Calculated properties

SiO2/Si(110) interface, Si atom (bonded to 4 O at 1.59 to 1.63 Å; 3.4 Å from the defect's centre; 2.5 Å into the amorphous SiO2 from the interface) at interstitial H (charge -1; 0.1 Å into the Si from the interface) in a stack
functional: r2SCAN ΔSCF on HSE06 geometries
remark: atoms' shifts narrowly missed their lab check; one small model of the interface; the frozen core made Si's shifts 12% too large in test molecules
core-level Si 2p binding-energy shift (relative to the same atom without the defect): -0.73 eV